Calculated properties

We ran r2SCAN+rVV10 on one Nb atom on a free-standing octahedral (1T) HfS₂ monolayer missing one S atom from the upper face and a nearest S atom from the lower face (at the transition state for crossing the sheet) (remark: the spin state depends on the k-mesh) and found that its Hirshfeld moment on Nb is 0.10 μ_B and its total spin moment M_tot is 1 μ_B.